DFT results

r2SCAN+rVV10 run on ordered Cd₀.₅Zn₀.₅SnO₃ in R3, rhombohedral finished: conduction-band effective mass = 0.21 m_e